SrBiO₃(101̄) grown on GaSb(110) by r²SCAN+rVV10 -> work of interfacial separation 1.77 J m⁻², d_min (film–substrate) 1.83 Å, dipole potential step across the interface -0.927 eV
KF(100) grown on RbAlF₄(001) by r²SCAN+rVV10 -> work of interfacial separation 0.236 J m⁻², d_min (film–substrate) 2.74 Å, dipole potential step across the interface 0.482 eV
Sr₂GeSe₄(100) grown on SiC(110) [F4̄3m] by r²SCAN+rVV10 -> work of interfacial separation 0.779 J m⁻², d_min (film–substrate) 2.33 Å, dipole potential step across the interface -1.66 eV
VWB3 (Cmcm) by r²SCAN -> calculated E_g 0.0 eV
Mg₃Si₄O₁₀(OH)₂ homobilayer by r²SCAN+rVV10 (remark: this method failed a lab check: normal stiffness) -> k_n 76.6 GPa/nm
F-43m AgI(110) on P-4m2 CdZnTe2(100) [zincblende (110)] by r²SCAN+rVV10 with HSE06 band edges -> hole barrier from AgI into CdZnTe₂ -0.517 eV, electron barrier from CdZnTe₂ into AgI 0.230 eV
HfB₂(0001) grown on Pt₆Si₅(001), lattice match 2 by r²SCAN+rVV10 -> work of interfacial separation 4.84 J m⁻², d_min (film–substrate) 2.66 Å, contact potential difference Φ(HfB₂) − Φ(Pt₆Si₅) -0.318 eV
HgF₂(100) grown on SnF₄(001) by r²SCAN+rVV10 with HSE06 band edges -> hole barrier from HgF₂ into SnF₄ 2.33 eV, electron barrier from SnF₄ into HgF₂ -0.726 eV